Calculated properties

beta-Ga2O3, silicon–lithium defect pair (SiGa–LiGa), charge 0, spin 1/2, on the Ga site with 4 O at a mean 1.84 Å and the Ga site with 4 O at a mean 1.84 Å, about C1 symmetry, nucleus: O with 2 Ga at 1.89 to 2.01 Å and 1 Li at 1.99 Å, with the most spin
functional: PBEsol on HSE06 geometries
a_iso(¹⁷O): -29.0 MHz
uniaxial hyperfine constant b of the oxygen-17 nucleus (A∥ = a + 2b): -91.4 MHz
quadrupolar coupling constant χ of oxygen-17: -7.17 MHz
local spin population from Voronoi analysis: 0.605 electrons

HfO2 (Pca21), Y on Hf's site, charge 0, spin 1/2, about C1 symmetry, nucleus: O with 3 Hf at 2.05 to 2.15 Å, 2.71 Å from the atom with the most spin
functional: r2SCAN on HSE06 geometries
remark: a lower, rearranged state exists; the defect's images may have set the spin's place; the electron may be partly the host's own; in a test radical the isotropic part was over 25% off the all-electron value
a_iso(¹⁷O): -8.41 MHz
uniaxial hyperfine constant b of the oxygen-17 nucleus (A∥ = a + 2b): -9.15 MHz

m-ZrO2, yttrium–tantalum defect pair (YZr–TaZr), charge -1, spin 1/2, about C1 symmetry, nucleus: O with 1 Ta at 2.03 Å and 2 Zr at 2.09 to 2.15 Å, 2.03 Å from the atom with the most spin
functional: HSE06 hybrid DFT
a_iso(¹⁷O): 4.25 MHz
uniaxial hyperfine constant b of the oxygen-17 nucleus (A∥ = a + 2b): -2.78 MHz
quadrupolar coupling constant χ of oxygen-17: -1.66 MHz
quadrupole asymmetry parameter: 0.71
local spin population from Voronoi analysis: 0.031 electrons
integrated s spin density inside the atomic PAW sphere: -0.001 electrons

α-Al2O3 (R-3c), interstitial Au, charge 0, spin 1/2, about C1 symmetry, nucleus: O with 4 Al at 1.84 to 2.10 Å, 2.68 Å from the atom with the most spin
functional: DD-PBE0 on HSE06 geometries
remark: this charge is never the stable one
a_iso(¹⁷O): -52.2 MHz
uniaxial hyperfine constant b of the oxygen-17 nucleus (A∥ = a + 2b): -4.14 MHz
quadrupolar coupling constant χ of oxygen-17: 2.17 MHz
local spin population from Voronoi analysis: 0.031 electrons

ordered Hf0.5Zr0.5O2 (Pc), nitrogen–gallium defect pair (NO–GaHf), polar orthorhombic phase, Hf and Zr in alternate (001) planes, charge +1, spin 1/2, on the O site with 2 Hf and 1 Zr at a mean 2.11 Å, about C1 symmetry, nucleus: O with 2 Zr at 2.03 to 2.16 Å and 1 Hf at 2.10 Å, 2.61 Å from the atom with the most spin
functional: DD-PBE0 on HSE06 geometries
a_iso(¹⁷O): -8.89 MHz
uniaxial hyperfine constant b of the oxygen-17 nucleus (A∥ = a + 2b): -5.32 MHz
quadrupolar coupling constant χ of oxygen-17: 1.68 MHz
local spin population from Voronoi analysis: 0.031 electrons